First-principles data

r2SCAN meta-GGA gives Y4Ba3O9 (R3) a direction-averaged optical dielectric constant of 3.897, a long-wavelength refractive index n_∞ averaged over polarisation directions of 1.974 and a birefringence Δn (n_e − n_o) of 0.015.